DFT results

[HSE06] YAG (Y3Al5O12), Ta_Al defect, at the 16a Wyckoff position with 6 O nearest neighbours, average distance 1.92 Å: highest stable charge state = 2 e
[ωB97X-D3(BJ)] gaseous BrCN⁺, doublet, cation of: cyanogen bromide: harmonic wavenumber of normal mode 1 of 4 in order of increasing frequency = 313 cm⁻¹, harmonic wavenumber of normal mode 2 of 4 in order of increasing frequency = 362 cm⁻¹, harmonic wavenumber of normal mode 3 of 4 in order of increasing frequency = 678 cm⁻¹, harmonic wavenumber of normal mode 4 of 4 in order of increasing frequency = 2021 cm⁻¹
[r²SCAN-D4//ωB97X-D3(BJ)] gas-phase dissociative ionization e⁻ + Ru(CO)3(PMe3) → Ru(CO)3 + PMe3⁺ + 2 e⁻ (remark: not checked against measurements): thermochemical threshold at 0 K = 9.75 eV
[GGA-PBEsol] perovskite-type BaSnO3, film orientation: (110), biaxial strain: 0%, SG: C2/m (remark: not checked against measurements; its symmetry isn't settled; a negative frequency is imaginary): min. optical phonon freq. at Γ (20 atoms/cell, no NAC) = -17 cm⁻¹, highest zone-centre optical phonon frequency in the 20-atom cell without LO-TO splitting = 735 cm⁻¹
[r²SCAN-D4//ωB97X-D3(BJ)] e + CoOF2 → F + CoOF+ + 2e (dissociative ionization, gas phase) (remark: not checked against measurements; a ground state's spin is unsure): thermochemical threshold at 0 K = 14.58 eV
[r²SCAN+rVV10] short-circuited CoSi2/o-Hf0.5Zr0.5O2/CoSi2 heterostructure (polar Pca2_1 phase, Si-terminated electrodes, all layers (001)-oriented), 8 cation planes thick, ordered alloy, fluorite-type CoSi2 strained to fit the film, abrupt single-domain model, polarization counted from cubic fluorite, with 1 O removed for each outermost cation at its top interface, polarized toward the top interface (remark: not checked against measurements; the electrode is strained by up to 5.1%): electric field across the film thickness (negative when opposing the polarisation) = -5.2 MV/cm
[HSE06] amorphous HfO2 film on amorphous SiO2, Si atom (bonded to 4 O at 1.58 to 1.64 Å; 5.3 Å into the amorphous SiO2 from the interface) in a stack (remark: one small model of the interface): ground-state IAO charge of Si = 1.85 e
[r²SCAN on HSE06 geometries] c-Si, H_i defect, charge 0, spin 1/2, about D3d symmetry, nucleus: Si with 4 Si at 2.36 Å, 6.64 Å from the atom with the most spin, mean of 2 alike (remark: this charge is never the stable one; probably depends on the cell's size): spin density integrated over the atom's Voronoi cell = 0.001 electrons